{"compound": "LiFeSe2", "space_group": "I-42d", "method": "r2SCAN+rVV10", "mean atomic volume [Å³/atom]": 22.6}
{"compound": "AgPbOBr", "space_group": "P4/nmm", "method": "r2SCAN+rVV10", "mean atomic volume [Å³/atom]": 22.1}